Calculated properties

| Compound | Symmetry | Case | Functional | Remark | ΔE_sub [eV] |
|---|---|---|---|---|---|
| Ti₂ZrH₄ | Fd3̄m | W replacing Ti (WTi), 1 of 16 replaced | DFT (LDA) | doubtful: it includes the strain energy of another functional's geometry | 1.18 |